Calculated properties

Cs2AgBr3 [Pnma] by r²SCAN+rVV10 -> energy of formation -1.52 eV/atom
Al₂AgKCl₈ [R-3] by r²SCAN+rVV10 -> energy of formation -1.77 eV/atom
Cr₂AuHS₄ [P-6m2] by r2SCAN -> energy of formation -0.72 eV/atom
ZrVP₂O₈ [C2/m] by r²SCAN+U -> energy of formation -2.82 eV/atom
triple perovskite barium cobalt niobate by r²SCAN+U -> energy of formation -3.06 eV/atom
Mg₃SrGeN₄ [Cm] by r2SCAN -> energy of formation -0.83 eV/atom
Zn2Ta2O7 [C2/c] by r2SCAN -> energy of formation -2.51 eV/atom
AuCuF₅ [C2/c] by r²SCAN+rVV10 -> energy of formation -1.42 eV/atom
HgTlBr₃ [P2₁/m] by r²SCAN+rVV10 -> energy of formation -0.70 eV/atom
CuPd₈Ni₂ [C2/m] by r2SCAN -> energy of formation -0.02 eV/atom
RhSrO₃ [Cmcm] by r2SCAN -> energy of formation -1.85 eV/atom
WMo2Te2Se4 [P3m1] by r²SCAN+rVV10 -> energy of formation -0.52 eV/atom